DFT results

cubic copper [Fm-3m], molybdenum impurity atom on the (111) facet, (557) vicinal, no reconstruction, ⟨110⟩/{100} steps, terrace width 12.4 Å, Mo terrace adatom (fcc hollow), Mo–Mo separation 7.6 Å along the step direction; PBEsol; magnetic moment of Mo: 3.4 μB